Computed values

## fluorite-type LaH2 [#225]
r2SCAN meta-GGA results
remark: without LO-TO splitting
maximum zone-center phonon frequency (no LO-TO splitting): 963 cm-1